| Compound | Symmetry | Theory | Remark | Result |
|---|---|---|---|---|
| SmMoO3 | R-3, rhombohedral | r2SCAN+U | without scattering by spins | lattice thermal conductivity along a at 300 K by the Boltzmann equation in r2SCAN+U 6.08 W/(m K); lattice thermal conductivity along b at 300 K by the Boltzmann equation in r2SCAN+U 6.08 W/(m K); lattice thermal conductivity along c at 300 K by the Boltzmann equation in r2SCAN+U 7.21 W/(m K); lattice thermal conductivity in its best direction at 300 K by the Boltzmann equation in r2SCAN+U 7.21 W/(m K); mean lattice thermal conductivity with one isotope of each element at 300 K by the Boltzmann equation in r2SCAN+U 6.56 W/(m K) |
| BaMoO4 | P2_1/c, monoclinic | r2SCAN+U | - | lattice thermal conductivity along a at 300 K by the Boltzmann equation in r2SCAN+U 0.79 W/(m K); lattice thermal conductivity along b at 300 K by the Boltzmann equation in r2SCAN+U 1.32 W/(m K); lattice thermal conductivity along c at 300 K by the Boltzmann equation in r2SCAN+U 0.91 W/(m K); lattice thermal conductivity in its best direction at 300 K by the Boltzmann equation in r2SCAN+U 1.32 W/(m K); free path beyond which half of the heat is carried at 300 K by the Boltzmann equation in r2SCAN+U 9.2 nm; mean lattice thermal conductivity with one isotope of each element at 300 K by the Boltzmann equation in r2SCAN+U 1.01 W/(m K) |
| TbBiV2W2O12 | Pc, monoclinic | r2SCAN+U | without scattering by spins | lattice thermal conductivity along a at 300 K by the Boltzmann equation in r2SCAN+U 4.00 W/(m K); lattice thermal conductivity along b at 300 K by the Boltzmann equation in r2SCAN+U 3.22 W/(m K); lattice thermal conductivity along c at 300 K by the Boltzmann equation in r2SCAN+U 2.85 W/(m K); lattice thermal conductivity in its best direction at 300 K by the Boltzmann equation in r2SCAN+U 4.00 W/(m K); mean lattice thermal conductivity with one isotope of each element at 300 K by the Boltzmann equation in r2SCAN+U 3.36 W/(m K) |
| Ca3Cu2O5 | Immm | r2SCAN+U | without scattering by spins | lattice thermal conductivity along a at 300 K by the Boltzmann equation in r2SCAN+U 7.46 W/(m K); lattice thermal conductivity along b at 300 K by the Boltzmann equation in r2SCAN+U 8.65 W/(m K); lattice thermal conductivity along c at 300 K by the Boltzmann equation in r2SCAN+U 6.01 W/(m K); lattice thermal conductivity in its best direction at 300 K by the Boltzmann equation in r2SCAN+U 8.65 W/(m K); mean lattice thermal conductivity with one isotope of each element at 300 K by the Boltzmann equation in r2SCAN+U 7.45 W/(m K) |
| Cu3MoO6 | P1, triclinic | r2SCAN+U | without scattering by spins | lattice thermal conductivity along a at 300 K by the Boltzmann equation in r2SCAN+U 3.42 W/(m K); lattice thermal conductivity along b at 300 K by the Boltzmann equation in r2SCAN+U 3.06 W/(m K); lattice thermal conductivity along c at 300 K by the Boltzmann equation in r2SCAN+U 3.01 W/(m K); lattice thermal conductivity in its best direction at 300 K by the Boltzmann equation in r2SCAN+U 3.99 W/(m K); mean lattice thermal conductivity with one isotope of each element at 300 K by the Boltzmann equation in r2SCAN+U 2.70 W/(m K) |